Calculated properties

atomic N adsorbed on amorphous HfO2 with 6.7 OH per nm², coverage 0.84 per nm²; r²SCAN+rVV10 (remark: one small patch, and a learned potential made the glass; a bond of the surface opens); deformation energy of the surface: 1.85 eV; interaction energy of the deformed adsorbate and surface: -3.52 eV; nonlocal dispersion term of the adsorption energy: -0.11 eV; zero-point energy change on adsorption: 0.10 eV; highest harmonic wavenumber of the adsorbate: 1130 cm-1
porous OSG (SiCOH) with CH3/Si = 2/3 (Si27C18O45H54 cell), one CO2 molecule, one amorphous cell, at the diffusion path's bottleneck, nearest atom 2.39 Å from its center in the gas-free matrix, minimum penetrant–matrix distance O–H 2.54 Å; r²SCAN+rVV10 (remark: the glass is a bond-switching model; the gas only turns or shifts at the saddle; a lower path may be missing; the top is approximate, as no saddle converged); length of the hop over the barrier: 0.3 Å; largest net move of an atom of the glass in the hop over the barrier: 0.1 Å; barrier of that single hop from its shallower side (at coarser settings): 0.00 eV; barrier of that single hop from its deeper side (at coarser settings): 0.01 eV
bare Ru(0001) surface, ordered monolayer of the thiol C7H8S (R-SH → RS* + ½ H2, R = benzyl), 1-molecule cell, 3.17 molecules/nm²; optB88-vdW on rev-vdW-DF2 geometries (remark: this kind of calculation missed its lab check; such changes were mostly too negative; noisy by about 0.05 eV); change in work function on coating: -1.77 eV
the gas-phase reaction SiMe3(NEt2) + HF → SiMe3F + HNEt2; transition-state theory on r²SCAN-D4//PBE0-D3(BJ) (remark: not checked against measurements; the barrier from the reactants' complex may be much higher); log10 of the rate per molecule in s⁻¹ under 100 Pa of the co-reactant (200 °C): 1.2; log10 of the rate per molecule in s⁻¹ under 100 Pa of the co-reactant (300 °C): 1.3; log10 of the rate per molecule in s⁻¹ under 100 Pa of the co-reactant (400 °C): 1.4
In-Ga-Zn oxide (amorphous, 3:1:2 metal atomic ratio), In atom (bonded to 6 O at 2.06 to 2.57 Å), defect-free, melt-quenched sample 7; r²SCAN with semicore states (remark: such values missed their lab check, which had only other elements; a learned potential made the glass); quadrupole coupling C_Q of ¹¹⁵In: -370 MHz
In-Ga-Zn oxide (amorphous, 3:1:1 metal atomic ratio), In atom (bonded to 5 O; 3.61 Å from the defect) at interstitial H (charge +1; as a hydroxyl; nearest metals Ga at 2.5 Å, Zn at 2.6 Å, In at 2.7 Å, In at 2.9 Å and In at 3.1 Å); r²SCAN (remark: not checked against measurements; a learned potential made the glass; without the cell's charged background, about 0.2 eV higher per unit of positive charge; with the core hole its sign may differ); initial-state In 1s binding-energy shift (relative to its element's mean in the defect-free film): 0.35 eV; initial-state In 1s binding-energy shift (relative to the same atom without the defect): 0.01 eV
sphalerite-structure AlN:Lu (25 at.% of cations), 0 GPa, Al36Lu12N48 quasirandom supercell, single configuration; r²SCAN+rVV10 (remark: not checked against measurements); lattice constant a: 4.546 Å
non-crystalline Ga-Zn oxide of metal composition Ga:Zn = 5:1, Ga atom (neighbours O at 1.82, 1.84, 1.86 and 1.97 Å; nearest metal Ga at 3.08 Å; 4.47 Å from the defect) at an O vacancy holding one H (charge 0; as H on metal; the missing O was bonded to 3 Ga; nearest metals Ga at 1.8 Å, Ga at 2.0 Å, Ga at 2.1 Å, Ga at 3.2 Å and Ga at 3.4 Å); HSE06 on r²SCAN geometries (remark: a learned potential made the glass; it may ionize in a larger cell; this form is never the stable one in HSE06); net s spin on the atom (in its PAW sphere): 0.010 electrons; net p spin on the atom (in its PAW sphere): 0.005 electrons; net d spin on the atom (in its PAW sphere): 0.000 electrons
hydrolysis of the Si-Si bond in SiH2(OH)-SiH2OH (a cluster model of silicon) in aqueous solution, 3 additional explicit water molecules, pure water, associative mechanism; LC-ωPBE-D3(BJ)/SMD//B3LYP-D4 (remark: this method missed its lab check); Gibbs energy barrier at 25 °C (largest rise from the reactants or any minimum reached first): 122.5 kJ/mol; log10 of the Eyring rate per bond in s⁻¹ (25 °C, in pure water): -8.7
polar orthorhombic (Pca21) Hf0.5Zr0.5O2 with Sb on 18.8% of the cation sites and compensating vacancies on 4.69% of the O sites, stress-free, one quasi-random Hf13Zr13Sb6O61 cell, single domain, axis 1 the long one and 3 along the polarization as counted from fluorite; LDA (remark: not checked against measurements); elastic constant C11: 309 GPa; elastic constant C22: 310 GPa; elastic constant C33: 315 GPa; elastic constant C23: 117 GPa; elastic constant C13: 101 GPa; elastic constant C12: 123 GPa
gas-phase dissociative ionization e⁻ + HMe-amd → CH3NHCNCH3 + CH3⁺ + 2 e⁻, parent molecule: N,N'-dimethylacetamidine; r²SCAN-D4//ωB97X-D3(BJ); thermochemical threshold energy at 0 K: 13.62 eV
F⁻ formation from gaseous GeF2Br by electron-induced ion-pair dissociation, leaving GeFBr⁺; PBE0-D3(BJ)//ωB97X-D3(BJ) (remark: not checked against measurements); thermochemical threshold energy at 0 K: 10.14 eV
2H-WSe2 (space group P63/mmc), interstitial Au; HSE06 (remark: a lower state may be missing; this method missed its lab check); highest stable charge: 1 e; lowest stable charge: -1 e
wet chemical oxidation of the Si-Si bond of SiH2(SiH3)-SiH3 (Si cluster model) with aqueous Br2, one-step oxidation, [etchant] = 1 M, 3 extra explicit H2O; ωB97M-V/C-PCM//B3LYP-D4 (remark: this method missed its lab check); Gibbs energy of the reactant complex relative to the separated reactants (25 °C): 35.3 kJ/mol; Gibbs energy of the transition state relative to the separated reactants (Si-Br forms, Si-O forms, Si-Si breaks and Br-Br breaks, 25 °C): 87.9 kJ/mol; Gibbs energy of the product complex relative to the separated reactants (25 °C): -277.1 kJ/mol
short-circuited Ir(111)/ZrO2(111)/Ir(111) capacitor with the film in the ferroelectric Pca2_1 phase, thickness 6 cation planes, fcc-Ir strained in plane to the ferroelectric, atomically sharp interfaces, monodomain, polarization with respect to the cubic fluorite phase; PBEsol on r²SCAN+rVV10 geometries (remark: the same calculation in r2SCAN+rVV10 missed its lab check; includes any change in the interface's bonding); change in the electron barrier on polarization switching (pointing away from the electrode minus toward it): -0.18 eV
gas-phase dissociative electron attachment e⁻ + Sn(OtBu) → Sn⁻ + OtBu; r²SCAN-D4//ωB97X-D3(BJ) (remark: not checked against measurements); thermochemical threshold energy at 0 K: 1.81 eV